First-principles data

orthorhombic Pd$_6$Zn$_5$ in #71
functional: r2SCAN meta-GGA
Re ε$_r$ at 633 nm wavelength: -6.5
ε$_2$ at 633 nm: 16

tetragonal ZrRh$_5$Ga$_4$ in #123
functional: r2SCAN meta-GGA
Re ε$_r$ at 633 nm wavelength: 2.0
ε$_2$ at 633 nm: 18

K2Tl2Te2S in C2/m
functional: r2SCAN+rVV10
Re ε$_r$ at 633 nm wavelength: 4.7
ε$_2$ at 633 nm: 3.3

BaRu2In9 in P6/mmm
functional: r2SCAN meta-GGA
Re ε$_r$ at 633 nm wavelength: 5.5
ε$_2$ at 633 nm: 26